DFT results

DFT-r2SCAN predicts that monoclinic Pt₄Si₃Zn (Pm, monoclinic) has a reflectance (450 nm) of 49 %, a reflectance (550 nm) of 46 %, a reflectance (633 nm) of 47 % and a reflectance (650 nm) of 47 %.
DFT-r2SCAN gives rhombohedral Br₈NaRb₄Tl₃ (R3̄m, rhombohedral) a r2SCAN gap without the coupling of 3.81 eV.
r²SCAN+rVV10 gives rhombohedral gadolinium(II) iodide (GdI₂) (R3m, rhombohedral) an electron mass (in the ab plane) of 23 m_e.
DFT-r2SCAN gives SrEuHf2O6 (Cmmm) an electron mass (along c) of 0.37 m_e, an electron mass (along b) of 0.39 m_e and an electron mass (along a) of 1.3 m_e.
DFT-r2SCAN gives orthorhombic CaS₃Y₂ (Immm, orthorhombic) a states at the Fermi level per eV per atom of its element (Ca 3d) of 0.22, a states at the Fermi level per eV per atom of its element (Y 4d) of 0.74 and a states at the Fermi level per eV per atom of its element (S 3p) of 0.061.
DFT-r2SCAN predicts that tetragonal CoCuP (P4/nmm, tetragonal) has a field gradient Vzz (Co) of -0.81 ×10²¹ V/m², a field gradient's asymmetry (Co) of 0.00, a quadrupole coupling size (Co) of 8.27 MHz, a highest NQR line (Co) of 1.77 MHz, a field gradient Vzz (Cu) of -3.04 ×10²¹ V/m² and a field gradient's asymmetry (Cu) of 0.00.
DFT-r2SCAN gives Ni2MnGe (P4/mmm) an elastic constant (C11) of 240 GPa, an elastic constant (C12) of 92.7 GPa, an elastic constant (C13) of 148 GPa, an elastic constant (C33) of 216 GPa, an elastic constant (C44) of 96.2 GPa and an elastic constant (C66) of 95.2 GPa.
DFT-r2SCAN predicts that tetragonal In₅La₂Mg (I4/mmm, tetragonal) (remark: metallic, and in good metals electrons carry most of the heat) has a bulk over shear modulus of 1.47, a longitudinal sound speed of 3.88 km/s, a transverse sound speed of 2.31 km/s, a mean sound speed of 2.56 km/s, a Debye temperature of 255 K and a minimum lattice thermal conductivity of 0.53 W/(m K).
DFT-r2SCAN gives orthorhombic NiPSe (Pmn2₁, orthorhombic) a volume of 16 Å³ per atom.
DFT-r2SCAN gives monoclinic Au₇Ga₂In₂ (C2/m, monoclinic) a nearest neighbours (Au–Ga) of 2.56 Å, a nearest neighbours (Au–Au) of 2.81 Å and a nearest neighbours (Au–In) of 2.84 Å.
DFT-HSE06 predicts that cubic Cl₆Cs₂LiPu (Fm3̄m, cubic) has a calculated band gap of 3.6 eV.
DFT-r2SCAN predicts that monoclinic ordered Ta₀.₄Nb₀.₆ (C2/m, monoclinic) has a plasma frequency of 6.56 eV, a rms Fermi velocity of 4.82 ×10⁵ m/s, a resistivity times mean free path of 6.01 ×10⁻¹⁶ Ω m², a lowest plasma frequency of 6.28 eV, a highest plasma frequency of 6.85 eV and a resistivity times mean free path along best axis of 5.70 ×10⁻¹⁶ Ω m².
DFT-r2SCAN predicts that monoclinic Ag₂Ga₃ (C2/c, monoclinic) has an absorption of a small sphere in water (400 to 700 nm) of 10 μm²/μm³ and an absorption of a small sphere in water (700 to 1350 nm) of 2.6 μm²/μm³.
DFT-r2SCAN gives rhombohedral AsCr₆Ga (R3̄, rhombohedral) an elastic constant (C11) of 177 GPa, an elastic constant (C12) of 62.4 GPa, an elastic constant (C13) of 27.9 GPa, an elastic constant (C33) of 206 GPa, an elastic constant (C44) of 45.2 GPa and an elastic constant (C14) of 0.8 GPa.
DFT-r2SCAN gives ScMn2Pd9 (P4/mmm) (remark: metallic, and in good metals electrons carry most of the heat) a bulk over shear modulus of 2.75, a longitudinal sound speed of 4.84 km/s, a transverse sound speed of 2.40 km/s, a mean sound speed of 2.69 km/s, a Debye temperature of 324 K and a minimum lattice thermal conductivity of 0.88 W/(m K).
DFT-r2SCAN gives orthorhombic H₄MgNi₄Pr (Pmn2₁, orthorhombic) an electrons per atom (filled shells, Pr 5d) of 2.6, a band centre from the Fermi level (filled shells, Pr 5d) of -3.50 eV, an electrons per atom (filled shells, Ni 3d) of 8.9, a band centre from the Fermi level (filled shells, Ni 3d) of -2.02 eV, an electrons per atom (filled shells, H 1s) of 1.3 and a band centre from the Fermi level (filled shells, H 1s) of -6.52 eV.